Relaxed structures from a DFT study of a regular Hf-O bond near the interface of HfSiO4 on Si(001)

They can include metastable forms and reference structures, such as a clean host or a free molecule. Learned potentials proposed many of the starting structures, and made any amorphous part.

A reaction's end (H6Hf19O88Si123), relaxed in r2SCAN:
236
Lattice="10.8885 0 0 0 10.8885 0 -1.2979 0.0441 32.6726" pbc="T T T"
O 9.232 1.424 0.14
O 1.193 3.931 0.063
O 3.579 6.81 0.072
Si 4.814 5.768 0.435
Si 5.616 10.24 0.445
Si 0.24 5.218 0.454
Si 8.092 2.497 0.632
Si 7.421 8.644 0.621
Si 10.336 0.342 0.689
Si 2.268 2.878 0.746
Si 2.538 7.92 0.725
Si 9.317 4.176 1.731
Si 6.47 1.232 1.764
Si 6.44 6.867 1.791
Si 3.834 4.144 1.901
Si 3.832 9.524 1.852
Si 9.178 9.562 1.88
Si 1.03 1.407 2.043
Si 1.092 6.72 2.059
Si 5.179 2.678 3.149
Si 7.877 5.482 3.087
Si 10.546 8.165 3.22
Si 2.455 10.878 3.228
Si 7.844 0.018 3.278
Si 10.568 2.839 3.289
Si 5.113 8.143 3.279
Si 2.494 5.42 3.383
Si 6.552 4.078 4.496
Si 3.795 1.377 4.575
Si 9.213 1.416 4.601
Si 9.179 6.809 4.564
Si 1.07 9.516 4.567
Si 6.488 9.524 4.619
Si 1.069 4.093 4.684
Si 3.811 6.819 4.696
Si 10.602 0.022 5.916
Si 5.206 5.418 5.941
Si 5.133 0.015 5.958
Si 2.432 2.7 5.981
Si 7.865 2.76 5.953
Si 10.564 5.48 5.959
Si 2.411 8.188 5.985
Si 7.851 8.158 5.964
Si 1.063 1.345 7.337
Si 6.506 1.382 7.3
Si 3.811 4.083 7.299
Si 9.228 4.104 7.333
Si 1.041 6.827 7.32
Si 6.519 6.788 7.346
Si 3.777 9.55 7.342
Si 9.239 9.541 7.279
Si 2.43 5.455 8.637
Si 7.873 10.893 8.637
Si -0.297 2.728 8.683
Si 5.158 2.734 8.668
Si 7.879 5.445 8.72
Si -0.307 8.191 8.668
Si 5.14 8.165 8.688
Si 2.419 10.893 8.718
Si 3.812 1.386 10.036
Si 9.204 1.357 10.025
Si 1.094 4.1 10.019
Si 3.758 6.803 10.04
Si 9.241 6.835 10.049
Si 6.533 9.534 10.028
Si 6.498 4.076 10.066
Si 1.048 9.515 10.058
Si 5.179 0.02 11.379
Si 7.838 2.683 11.419
Si 2.478 2.768 11.386
Si -0.265 5.469 11.373
Si 5.127 5.455 11.402
Si 2.404 8.152 11.426
Si 7.874 8.177 11.421
Si -0.331 10.882 11.38
Si 1.087 1.368 12.635
Si 9.236 4.094 12.667
Si 3.819 9.543 12.707
Si 6.481 1.334 12.848
Si 3.818 4.108 12.826
Si 1.054 6.791 12.823
Si 6.479 6.814 12.759
Si 9.217 9.546 12.804
Si -0.251 2.731 13.948
Si 2.443 0.035 13.995
Si 7.843 5.388 14.038
Si 5.144 8.223 14.129
Si 5.146 2.73 14.233
Si 2.453 5.461 14.202
Si -0.332 8.163 14.165
Si 7.834 10.841 14.225
Si 9.304 1.417 15.329
Si 1.042 4.027 15.421
Si 9.074 6.809 15.432
Si 1.161 9.552 15.384
Si 3.664 1.373 15.507
Si 3.84 6.853 15.55
Si 6.596 4.056 15.567
Si 6.489 9.457 15.677
Si -0.096 0.175 16.612
Si -0.508 5.297 16.587
Si 5.6 5.84 16.709
Si 8.345 2.961 16.808
Si 2.727 8.515 16.824
Si 4.885 10.776 16.827
Si 2.016 2.449 16.891
Si 7.293 7.504 16.884
O 9.353 4.196 17.251
O 0.917 1.267 17.377
O 3.832 9.633 17.532
H 10.093 10.279 17.649
O 0.301 6.182 17.681
H 8.031 10.037 17.861
O 5.341 0.806 18.117
O 8.169 2.074 18.135
H 5.222 5.481 18.098
O 2.05 8.209 18.285
O 2.361 2.996 18.376
H 7.658 10.369 18.412
O 7.6 7.487 18.5
Hf 0.55 7.182 19.314
O 3.125 0.651 19.619
Si 4.759 1.005 19.61
O -0.36 0.472 19.846
O 9.876 8.578 19.777
Hf 3.164 9.424 19.892
Hf 8.806 1.761 19.988
Hf 1.49 2.107 19.98
O 9.788 5.905 20.02
O 4.124 7.742 20.098
O 5.059 2.458 20.225
O -0.145 3.275 20.158
O 4.298 5.056 20.254
O 1.909 6.269 20.333
O 1.234 9.239 20.331
O 7.453 0.452 20.355
Hf 8.208 7.303 20.371
O 8.297 3.673 20.48
Si -0.267 9.861 20.51
O 5.169 10.545 20.486
Si 9.696 4.413 20.738
Si 3.482 6.379 20.741
Si 4.212 3.627 21.009
O 2.671 3.175 21.097
O 7.559 9.01 21.27
Si 6.58 10.381 21.472
O 7.012 6.242 21.666
O 1.359 0.956 21.889
O 9.307 1.677 22.131
O 3.135 9.763 22.056
O -0.656 9.917 22.075
O 9.949 4.753 22.311
O 3.59 6.575 22.323
O 9.26 7.376 22.36
O 4.877 3.886 22.499
O 5.702 9.256 22.622
Si 2.639 0.301 22.716
O 6.89 0.563 22.702
O 3.813 1.355 22.917
Si 7.994 1.675 23.149
Si 9.632 6.053 23.237
Hf 7.313 8.014 23.202
Hf -0.206 0.403 23.325
Hf 6.52 5.049 23.334
Hf 4.096 8.197 23.332
O 7.303 3.115 23.387
O 5.705 6.973 23.908
O 2.052 7.999 24.031
O 8.217 5.906 24.062
O 1.828 10.909 24.107
Hf 4.552 2.683 24.199
O 0.007 6.204 24.208
O 8.888 1.004 24.373
O 7.818 9.142 24.672
Si 1.317 6.825 24.897
O 5.646 1.306 25.027
O -0.254 10.023 24.962
O 5.593 4.389 25.172
O 2.414 5.666 25.217
O 3.951 9.215 25.173
O 2.988 3.116 25.327
Hf 1.726 9.439 25.734
Hf 8.843 10.321 25.807
Si 2.505 4.388 26.21
O 0.95 7.686 26.22
Si 5.888 1.098 26.589
Si 4.511 9.267 26.698
O 7.426 0.682 26.925
O 1.046 4.272 26.936
O 9.815 1.176 26.96
O 5.637 8.162 27.068
O 5.045 10.728 27.094
Hf 5.69 4.424 27.216
O 1.187 10.63 27.23
O 5.605 2.495 27.313
O 3.566 4.608 27.448
O 8.964 9.171 27.413
O 3.143 9.1 27.532
O 7.608 4.715 27.738
Si 0.19 0.776 27.83
O 1.115 2.015 28.404
O 5.17 6.141 28.646
Si 5.783 7.648 28.627
Hf 8.388 1.096 28.686
Hf 0.581 4.093 28.784
O 9.55 3.206 28.892
Si 8.456 8.888 28.912
Si 8.629 4.6 28.989
O 7.368 7.674 29.003
O 3.525 0.846 29.065
O -0.94 5.611 29.059
O -0.608 0.301 29.194
O 7.821 10.264 29.473
Si 2.297 1.695 29.582
O 5.233 3.807 29.55
O 1.603 5.715 29.642
O 4.891 8.565 29.592
Hf 3.662 5.043 29.702
Hf 3.332 9.777 29.668
O 7.155 2.074 29.791
O -1.103 8.506 29.828
O 2.392 3.307 29.899
O 1.601 8.77 29.929
O 7.705 4.553 30.332
Si 6.531 3.4 30.434
Hf 0.162 7.013 30.4
O 1.564 0.664 30.61
Hf 0.182 10.096 30.745
O 3.965 5.383 31.59
O 3.835 10.258 31.567
O -0.962 6.092 31.723
H 6.548 8.283 31.924
O 6.098 3.191 31.969
O -1.056 10.786 32.048
O 0.389 8.42 32.063
H 1.676 2.216 32.33

A reaction's end (H6Hf19O88Si123), relaxed in r2SCAN:
236
Lattice="10.8885 0 0 0 10.8885 0 -1.2979 0.0441 32.6726" pbc="T T T"
O 9.237 1.427 0.136
O 1.194 3.936 0.062
O 3.585 6.812 0.08
Si 4.817 5.767 0.436
Si 5.61 10.235 0.414
Si 0.236 5.22 0.456
Si 8.092 2.494 0.63
Si 7.421 8.645 0.611
Si 10.342 0.345 0.687
Si 2.268 2.88 0.743
Si 2.538 7.922 0.718
Si 9.316 4.176 1.732
Si 6.466 1.227 1.754
Si 6.444 6.87 1.79
Si 3.832 9.529 1.841
Si 3.835 4.144 1.9
Si 9.177 9.565 1.875
Si 1.03 1.411 2.045
Si 1.092 6.724 2.057
Si 5.183 2.679 3.146
Si 7.879 5.486 3.089
Si 10.547 8.171 3.22
Si 2.459 10.883 3.227
Si 7.843 0.02 3.273
Si 10.569 2.843 3.291
Si 5.115 8.151 3.274
Si 2.496 5.425 3.381
Si 6.553 4.082 4.497
Si 3.799 1.382 4.576
Si 9.213 1.42 4.6
Si 9.183 6.814 4.567
Si 1.072 9.521 4.569
Si 6.49 9.529 4.62
Si 1.071 4.1 4.686
Si 3.814 6.825 4.694
Si 10.604 0.029 5.919
Si 5.208 5.426 5.943
Si 5.137 0.021 5.962
Si 2.436 2.707 5.984
Si 7.869 2.765 5.956
Si 10.568 5.487 5.964
Si 2.416 8.192 5.989
Si 7.855 8.165 5.966
Si 1.066 1.353 7.34
Si 6.51 1.389 7.306
Si 3.814 4.09 7.304
Si 9.232 4.111 7.338
Si 1.046 6.831 7.328
Si 6.523 6.796 7.35
Si 9.242 9.548 7.285
Si 3.78 9.557 7.346
Si 7.874 0.011 8.647
Si 2.435 5.458 8.65
Si 2.423 0.014 8.724
Si -0.293 2.736 8.69
Si 5.164 2.744 8.675
Si 7.885 5.455 8.725
Si -0.298 8.202 8.674
Si 5.146 8.175 8.694
Si 3.817 1.396 10.042
Si 9.209 1.365 10.031
Si 1.099 4.1 10.036
Si 3.764 6.814 10.046
Si 6.532 9.544 10.044
Si 6.503 4.09 10.072
Si 9.25 6.848 10.054
Si 1.056 9.525 10.07
Si 5.172 0.032 11.398
Si 7.843 2.693 11.423
Si 2.486 2.764 11.408
Si -0.256 5.485 11.38
Si 5.133 5.472 11.411
Si 2.417 8.163 11.44
Si 7.885 8.189 11.43
Si -0.326 10.894 11.391
Si 1.099 1.357 12.666
Si 9.246 4.104 12.665
Si 3.819 9.552 12.742
Si 3.823 4.125 12.833
Si 1.068 6.803 12.835
Si 6.492 6.828 12.769
Si 9.223 9.561 12.817
Si 6.48 1.353 12.855
Si -0.228 2.759 13.946
Si 7.848 5.388 14.039
Si 2.42 10.892 14.06
Si 5.146 2.752 14.242
Si 2.469 5.478 14.22
Si -0.322 8.175 14.175
Si 5.176 8.247 14.151
Si 7.839 10.868 14.231
Si 9.315 1.455 15.307
Si 1.051 4.048 15.442
Si 9.09 6.811 15.413
Si 3.652 1.4 15.505
Si 1.129 9.517 15.489
Si 6.603 4.072 15.583
Si 3.869 6.876 15.558
Si 6.51 9.499 15.713
Si -0.149 0.198 16.635
Si -0.497 5.324 16.606
Si 5.636 5.877 16.723
Si 8.362 2.982 16.806
Si 4.862 10.815 16.824
Si 2 2.451 16.909
Si 7.354 7.532 16.877
Si 2.754 8.479 16.902
O 9.365 4.218 17.269
O 0.886 1.279 17.391
O 3.773 9.706 17.51
O 0.316 6.238 17.684
H 9.937 10.368 17.655
O 5.309 0.829 18.127
O 8.179 2.059 18.107
H 5.257 5.536 18.121
O 2.357 2.987 18.393
O 2.309 8.026 18.428
O 7.723 7.499 18.475
H 5.513 8.611 18.745
H 5.259 8.009 19.099
Hf 0.573 7.194 19.346
Si 4.723 1.025 19.615
O 3.097 0.648 19.663
O -0.369 0.492 19.845
O 9.907 8.58 19.786
Hf 8.777 1.748 19.975
Hf 1.463 2.105 19.997
O 9.798 5.904 20.01
Hf 3.209 9.425 20.002
O 5.03 2.488 20.204
O -0.156 3.282 20.157
O 1.249 9.299 20.24
O 7.436 0.418 20.312
O 8.283 3.668 20.449
O 4.184 5.109 20.363
Hf 8.238 7.302 20.38
O 1.749 6.235 20.541
Si -0.259 9.884 20.502
O 5.141 10.561 20.494
Si 9.678 4.412 20.729
O 3.92 7.76 20.827
Si 4.186 3.625 21.033
O 2.648 3.171 21.119
Si 3.273 6.256 21.084
O 7.556 9.01 21.258
Si 6.569 10.377 21.467
O 7.024 6.229 21.632
O 1.318 1.011 21.922
O 9.284 1.666 22.114
O 3.073 9.848 22.096
O -0.619 9.915 22.069
O 9.899 4.752 22.305
O 9.253 7.386 22.353
O 4.905 3.853 22.498
O 5.687 9.265 22.603
O 6.87 0.59 22.669
O 3.383 6.25 22.673
Si 2.601 0.378 22.761
O 3.786 1.413 22.938
Si 7.977 1.687 23.138
Si 9.61 6.058 23.231
Hf 7.277 8.032 23.189
Hf 4.015 8.121 23.213
Hf -0.234 0.417 23.333
Hf 6.522 5.051 23.315
O 7.332 3.142 23.378
O 5.666 6.967 23.818
O 1.987 8.029 23.992
O 8.194 5.935 24.059
O 1.794 0.094 24.151
Hf 4.53 2.726 24.226
O -0.01 6.185 24.197
O 8.859 1.011 24.367
O 7.782 9.15 24.668
Si 1.285 6.845 24.881
O 5.665 1.349 24.997
O -0.285 10.03 24.952
O 3.943 9.15 25.085
O 5.591 4.411 25.172
O 2.957 3.152 25.34
O 2.382 5.714 25.277
Hf 1.716 9.45 25.717
Hf 8.818 10.323 25.8
Si 2.473 4.417 26.231
O 0.9 7.718 26.19
Si 5.872 1.1 26.558
Si 4.504 9.235 26.608
O 7.404 0.691 26.925
O 9.796 1.174 26.957
O 1.016 4.28 26.956
O 5.623 8.136 27.026
O 5.029 10.704 26.994
Hf 5.671 4.418 27.217
O 1.162 10.611 27.237
O 5.554 2.486 27.296
O 8.946 9.181 27.41
O 3.544 4.614 27.466
O 3.138 9.099 27.46
O 7.59 4.696 27.739
Si 0.171 0.77 27.826
O 1.102 2.01 28.393
O 5.162 6.136 28.639
Si 5.769 7.645 28.591
Hf 8.37 1.094 28.683
Hf 0.564 4.083 28.799
O 9.533 3.198 28.901
Si 8.438 8.892 28.907
O 3.52 0.841 29.024
Si 8.611 4.591 28.991
O 7.35 7.678 28.981
O -0.959 5.604 29.062
O -0.625 0.306 29.196
O 4.872 8.569 29.546
O 7.803 10.264 29.475
Si 2.295 1.688 29.558
O 5.218 3.803 29.55
Hf 3.317 9.775 29.626
Hf 3.649 5.041 29.7
O 1.586 5.706 29.654
O 7.135 2.072 29.787
O -1.121 8.506 29.824
O 2.387 3.297 29.892
O 1.588 8.765 29.898
O 7.689 4.551 30.335
Si 6.516 3.399 30.435
Hf 0.143 7.009 30.392
O 1.572 0.65 30.586
Hf 0.179 10.092 30.731
O 3.831 10.245 31.535
O 3.961 5.382 31.59
O -0.976 6.095 31.725
H 6.554 8.276 31.919
O 6.09 3.187 31.971
O 0.396 8.414 32.048
O -1.043 10.785 32.052
H 1.669 2.215 32.324

A reaction's end (H6Hf19O88Si123), relaxed in r2SCAN:
236
Lattice="10.8885 0 0 0 10.8885 0 -1.2979 0.0441 32.6726" pbc="T T T"
O 9.247 1.429 0.135
O 1.21 3.936 0.058
O 3.595 6.815 0.067
Si 0.256 5.223 0.449
Si 4.83 5.773 0.43
Si 5.631 10.246 0.439
Si 8.107 2.502 0.626
Si 7.436 8.649 0.615
Si 10.352 0.348 0.684
Si 2.285 2.883 0.741
Si 2.554 7.925 0.719
Si 9.333 4.181 1.725
Si 6.485 1.238 1.759
Si 6.456 6.872 1.786
Si 3.847 9.529 1.846
Si 3.85 4.149 1.896
Si 9.193 9.567 1.874
Si 1.046 1.412 2.038
Si 1.108 6.725 2.054
Si 5.195 2.683 3.144
Si 7.892 5.487 3.081
Si 10.562 8.17 3.215
Si 2.471 10.883 3.222
Si 7.859 0.022 3.272
Si 10.584 2.844 3.283
Si 5.129 8.148 3.273
Si 2.51 5.426 3.378
Si 6.568 4.083 4.491
Si 3.811 1.382 4.57
Si 9.229 1.421 4.595
Si 9.195 6.814 4.559
Si 1.085 9.521 4.562
Si 6.504 9.529 4.614
Si 1.085 4.098 4.678
Si 3.827 6.824 4.69
Si 10.618 0.027 5.911
Si 7.881 2.764 5.947
Si 5.221 5.423 5.935
Si 5.149 0.019 5.953
Si 2.447 2.705 5.975
Si 10.579 5.484 5.954
Si 2.427 8.192 5.979
Si 7.866 8.163 5.958
Si 1.079 1.35 7.331
Si 6.522 1.386 7.294
Si 3.826 4.088 7.293
Si 9.243 4.108 7.328
Si 1.056 6.831 7.314
Si 6.534 6.792 7.341
Si 9.255 9.545 7.273
Si 3.793 9.554 7.336
Si 2.446 5.459 8.631
Si 7.888 10.897 8.632
Si -0.282 2.732 8.678
Si 5.174 2.739 8.662
Si 7.895 5.449 8.715
Si -0.292 8.195 8.662
Si 5.156 8.17 8.682
Si 2.435 10.897 8.712
Si 3.829 1.39 10.029
Si 9.22 1.361 10.019
Si 1.11 4.104 10.013
Si 3.774 6.807 10.034
Si 9.257 6.839 10.043
Si 6.549 9.538 10.022
Si 6.514 4.08 10.06
Si 1.063 9.519 10.051
Si 5.194 0.024 11.373
Si 7.854 2.687 11.413
Si 2.494 2.772 11.38
Si -0.249 5.473 11.367
Si 5.143 5.458 11.396
Si 2.419 8.156 11.419
Si 7.89 8.18 11.416
Si -0.316 10.885 11.374
Si 1.103 1.372 12.629
Si 9.252 4.097 12.662
Si 3.833 9.546 12.7
Si 6.497 1.337 12.842
Si 3.833 4.112 12.821
Si 1.071 6.794 12.817
Si 6.495 6.818 12.753
Si 9.233 9.549 12.798
Si -0.235 2.735 13.941
Si 2.458 0.039 13.988
Si 7.858 5.391 14.033
Si 5.158 8.228 14.121
Si 5.162 2.733 14.228
Si 2.469 5.464 14.197
Si -0.316 8.166 14.159
Si 7.85 10.844 14.218
Si 9.323 1.418 15.323
Si 1.057 4.029 15.416
Si 9.091 6.812 15.426
Si 1.177 9.556 15.377
Si 3.679 1.376 15.5
Si 3.857 6.857 15.545
Si 6.612 4.059 15.562
Si 6.504 9.461 15.667
Si -0.079 0.177 16.609
Si -0.494 5.298 16.583
Si 5.619 5.845 16.705
Si 8.361 2.962 16.8
Si 2.742 8.518 16.818
Si 4.899 10.779 16.82
Si 2.033 2.453 16.885
Si 7.309 7.513 16.874
O 9.369 4.196 17.248
O 0.935 1.27 17.372
O 3.847 9.636 17.526
H 10.115 10.281 17.648
O 0.315 6.184 17.676
H 7.766 10.579 18.011
O 5.356 0.809 18.109
O 8.181 2.068 18.125
H 5.242 5.488 18.095
H 7.981 9.886 18.165
O 2.063 8.214 18.278
O 2.376 3.002 18.369
O 7.619 7.52 18.491
Hf 0.564 7.189 19.306
O 3.141 0.657 19.612
Si 4.776 1.01 19.604
O -0.346 0.48 19.842
O 9.889 8.587 19.771
Hf 3.179 9.431 19.887
Hf 8.818 1.766 19.986
Hf 1.504 2.113 19.973
O 9.799 5.914 20.011
O 4.137 7.747 20.091
O 5.074 2.465 20.216
O -0.129 3.284 20.151
O 4.31 5.062 20.247
O 1.921 6.275 20.328
O 1.249 9.246 20.324
O 7.462 0.473 20.364
Hf 8.22 7.312 20.367
O 8.312 3.68 20.469
Si -0.252 9.869 20.505
O 5.183 10.552 20.482
Si 9.71 4.421 20.729
Si 3.495 6.385 20.735
Si 4.226 3.633 21.001
O 2.686 3.181 21.091
O 7.574 9.02 21.265
Si 6.595 10.391 21.47
O 7.025 6.25 21.657
O 1.374 0.962 21.883
O 9.321 1.684 22.127
O 3.149 9.768 22.05
O -0.64 9.924 22.07
O 9.963 4.761 22.302
O 3.603 6.582 22.317
O 9.273 7.384 22.352
O 4.891 3.892 22.492
O 5.715 9.261 22.616
Si 2.654 0.308 22.71
O 6.906 0.563 22.71
O 3.829 1.36 22.91
Si 8.008 1.68 23.146
Si 9.645 6.06 23.228
Hf 7.325 8.022 23.197
Hf -0.191 0.41 23.32
Hf 6.533 5.056 23.328
Hf 4.109 8.203 23.326
O 7.315 3.12 23.381
O 5.719 6.979 23.902
O 2.065 8.005 24.025
O 8.231 5.913 24.053
O 1.844 10.916 24.102
Hf 4.567 2.689 24.193
O 0.019 6.213 24.201
O 8.905 1.013 24.371
O 7.833 9.148 24.667
Si 1.33 6.832 24.891
O 5.657 1.312 25.024
O -0.239 10.03 24.957
O 5.608 4.395 25.166
O 2.426 5.672 25.211
O 3.965 9.221 25.168
O 3.003 3.122 25.32
Hf 1.74 9.445 25.728
Hf 8.857 10.328 25.802
Si 2.518 4.395 26.203
O 0.964 7.692 26.214
Si 5.902 1.104 26.585
Si 4.526 9.273 26.693
O 7.44 0.688 26.92
O 1.06 4.278 26.931
O -1.059 1.182 26.956
O 5.651 8.167 27.062
O 5.06 10.733 27.09
Hf 5.705 4.429 27.21
O 1.202 10.636 27.224
O 5.619 2.502 27.309
O 3.58 4.615 27.442
O 8.979 9.177 27.408
O 3.158 9.105 27.526
O 7.623 4.721 27.732
Si 0.204 0.782 27.825
O 1.129 2.021 28.399
O 5.185 6.147 28.641
Si 5.798 7.653 28.62
Hf 8.403 1.101 28.68
Hf 0.596 4.099 28.779
O 9.565 3.212 28.886
Si 8.471 8.894 28.907
Si 8.643 4.605 28.983
O 7.383 7.68 28.997
O 3.539 0.851 29.059
O -0.926 5.616 29.054
O -0.593 0.306 29.189
O 5.247 3.812 29.545
O 7.835 10.27 29.468
Si 2.311 1.701 29.578
O 1.617 5.721 29.636
O 4.906 8.57 29.587
Hf 3.677 5.049 29.696
Hf 3.347 9.782 29.662
O 7.17 2.079 29.786
O -1.088 8.512 29.822
O 2.407 3.313 29.894
O 1.616 8.775 29.924
O 7.72 4.559 30.327
Si 6.545 3.406 30.429
Hf 0.176 7.019 30.394
O 1.579 0.67 30.606
Hf 0.197 10.101 30.739
O 3.98 5.389 31.585
O 3.85 10.264 31.561
O -0.948 6.097 31.718
H 6.564 8.289 31.919
O 6.113 3.196 31.964
O -1.041 10.791 32.043
O 0.404 8.424 32.057
H 1.693 2.222 32.325

A reaction's end (H6Hf19O88Si123), relaxed in r2SCAN:
236
Lattice="10.8885 0 0 0 10.8885 0 -1.2979 0.0441 32.6726" pbc="T T T"
O 1.198 3.934 0.049
O 9.249 1.424 0.129
O 3.597 6.809 0.072
Si 0.247 5.223 0.441
Si 4.832 5.768 0.429
Si 5.627 10.236 0.411
Si 8.106 2.493 0.624
Si 7.432 8.643 0.601
Si 10.355 0.344 0.676
Si 2.273 2.88 0.73
Si 2.555 7.92 0.716
Si 6.476 1.229 1.743
Si 9.325 4.179 1.718
Si 6.452 6.873 1.783
Si 3.844 9.531 1.832
Si 3.841 4.145 1.885
Si 9.186 9.565 1.86
Si 1.037 1.414 2.035
Si 1.101 6.722 2.046
Si 5.187 2.679 3.127
Si 7.885 5.486 3.073
Si 10.551 8.168 3.201
Si 2.464 10.883 3.211
Si 7.849 0.019 3.258
Si 10.574 2.846 3.277
Si 5.121 8.153 3.263
Si 2.501 5.423 3.368
Si 6.553 4.084 4.477
Si 9.184 6.817 4.548
Si 1.071 9.522 4.546
Si 3.801 1.386 4.556
Si 9.214 1.423 4.582
Si 6.492 9.534 4.605
Si 1.073 4.102 4.671
Si 3.814 6.828 4.676
Si 5.135 0.027 5.94
Si 10.602 0.028 5.894
Si 7.865 2.768 5.934
Si 5.206 5.427 5.92
Si 10.566 5.49 5.943
Si 7.854 8.167 5.946
Si 2.436 2.708 5.963
Si 2.41 8.195 5.964
Si 1.063 1.351 7.311
Si 6.505 1.395 7.284
Si 3.81 4.096 7.28
Si 9.225 4.116 7.312
Si 1.04 6.837 7.305
Si 6.515 6.8 7.324
Si 3.767 9.567 7.315
Si 9.238 9.553 7.262
Si 7.867 0.016 8.621
Si 2.427 5.462 8.622
Si -0.307 8.206 8.649
Si 2.413 0.016 8.703
Si -0.299 2.733 8.651
Si 5.156 2.749 8.65
Si 7.875 5.459 8.698
Si 5.129 8.185 8.653
Si 3.806 1.403 10.016
Si 9.205 1.373 10
Si 1.087 4.095 9.994
Si 6.492 4.096 10.045
Si 3.75 6.833 10.009
Si 9.236 6.853 10.023
Si 1.038 9.53 10.049
Si 6.509 9.551 10.001
Si -0.275 5.467 11.332
Si 5.163 0.04 11.367
Si 7.841 2.702 11.389
Si 2.472 2.773 11.375
Si 5.122 5.496 11.365
Si 2.396 8.165 11.414
Si 7.851 8.194 11.381
Si -0.345 10.9 11.37
Si 1.087 1.366 12.639
Si 9.227 4.114 12.647
Si 6.484 6.831 12.739
Si 3.801 9.566 12.703
Si 6.482 1.365 12.816
Si 3.805 4.164 12.777
Si 1.037 6.778 12.781
Si 9.161 9.572 12.769
Si -0.25 2.761 13.919
Si 2.416 0.02 14.029
Si 7.834 5.4 14.034
Si 5.18 2.83 14.149
Si -0.425 8.115 14.06
Si 5.158 8.253 14.1
Si 2.439 5.478 14.196
Si 7.803 10.877 14.232
Si 9.3 1.468 15.301
Si 1.019 9.433 15.305
Si 3.715 1.508 15.391
Si 1.016 4.045 15.426
Si 9.042 6.824 15.432
Si 3.868 6.885 15.508
Si 6.596 4.092 15.584
Si 6.453 9.475 15.705
Si -0.147 0.127 16.524
Si -0.507 5.346 16.608
Si 4.88 0.03 16.74
Si 5.594 5.884 16.731
Si 2.023 2.43 16.843
Si 8.363 2.988 16.821
Si 2.595 8.422 16.765
Si 7.291 7.551 16.922
O 3.338 10.046 17.09
H 2.599 10.706 17.119
O 1.111 1.041 17.157
O 9.355 4.237 17.268
H 10 10.36 17.629
O 0.325 6.257 17.665
O 5.288 0.804 18.117
O 8.217 2.054 18.118
H 5.166 5.521 18.106
O 2.273 8.081 18.322
O 2.269 2.901 18.366
O 7.655 7.54 18.512
H 4.672 9.02 18.738
Hf 0.627 7.21 19.346
Si 4.756 1.007 19.633
O 3.139 0.617 19.67
O -0.255 0.489 19.834
O 9.945 8.588 19.771
Hf 8.858 1.736 19.988
O 9.837 5.91 20.007
Hf 1.523 2.089 20.08
Hf 3.358 9.371 20.069
O 5.075 2.491 20.168
O -0.092 3.283 20.182
O 1.318 9.224 20.235
O 7.529 0.411 20.341
O 4.263 5.098 20.385
Hf 8.274 7.32 20.391
O 8.345 3.652 20.454
O 1.844 6.243 20.497
Si -0.162 9.864 20.489
O 5.205 10.643 20.605
Si 9.73 4.418 20.733
O 4.025 7.721 20.923
Si 4.271 3.616 21.045
O 2.728 3.175 21.144
Si 3.34 6.23 21.117
O 7.615 9.015 21.292
Si 6.638 10.391 21.509
O 7.096 6.218 21.649
O 1.401 0.986 21.959
O 9.373 1.66 22.122
O -0.541 9.913 22.053
O 3.165 9.828 22.185
O 9.955 4.761 22.307
O 9.313 7.394 22.364
O 5.002 3.825 22.505
O 5.758 9.263 22.65
O 6.959 0.601 22.704
O 3.401 6.2 22.709
Si 2.682 0.356 22.815
O 3.842 1.422 22.963
Si 8.072 1.694 23.155
Si 9.669 6.065 23.238
Hf 7.333 8.027 23.211
Hf 4.07 8.089 23.234
Hf -0.162 0.389 23.346
Hf 6.602 5.041 23.326
O 7.443 3.153 23.402
O 5.724 6.942 23.827
O 2.043 8.019 24.018
O 8.261 5.941 24.078
O 1.855 0.097 24.198
Hf 4.581 2.733 24.247
O 0.049 6.177 24.207
O 8.95 1.009 24.381
O 7.836 9.146 24.692
Si 1.338 6.833 24.9
O 5.714 1.351 25.007
O -0.227 10 24.961
O 3.994 9.139 25.106
O 5.649 4.404 25.185
O 2.436 5.706 25.299
O 3.002 3.142 25.36
Hf 1.771 9.434 25.739
Hf 8.879 10.318 25.81
Si 2.517 4.407 26.247
O 0.954 7.702 26.214
Si 5.923 1.098 26.566
Si 4.56 9.233 26.622
O 7.456 0.69 26.927
O -1.041 1.17 26.966
O 1.057 4.273 26.967
O 5.678 8.137 27.044
O 5.081 10.704 27.008
Hf 5.717 4.415 27.227
O 5.606 2.483 27.307
O 1.202 10.589 27.266
O 8.991 9.178 27.422
O 3.587 4.605 27.482
O 3.194 9.095 27.478
O 7.634 4.696 27.749
Si 0.217 0.762 27.838
O 1.147 2.004 28.399
O 5.202 6.136 28.648
Si 5.813 7.644 28.608
Hf 8.413 1.095 28.687
Hf 0.604 4.076 28.808
O 9.574 3.195 28.911
Si 8.477 8.892 28.916
O 3.562 0.837 29.033
Si 8.653 4.59 29
O 7.393 7.675 29.001
O -0.918 5.602 29.068
O -0.587 0.309 29.208
O 5.259 3.803 29.549
O 7.841 10.265 29.48
Si 2.338 1.684 29.566
O 4.913 8.565 29.563
Hf 3.352 9.767 29.622
Hf 3.687 5.04 29.698
O 1.626 5.703 29.658
O 7.176 2.07 29.793
O -1.081 8.508 29.829
O 2.427 3.293 29.902
O 1.623 8.757 29.907
O 7.729 4.548 30.344
Si 6.553 3.397 30.434
Hf 0.181 7.01 30.388
O 1.61 0.648 30.593
Hf 0.215 10.092 30.736
O 3.856 10.244 31.533
O 3.992 5.383 31.591
O -0.954 6.104 31.718
H 6.561 8.273 31.909
O 6.108 3.188 31.966
O -1.019 10.788 32.048
O 0.415 8.417 32.051
H 1.673 2.211 32.315
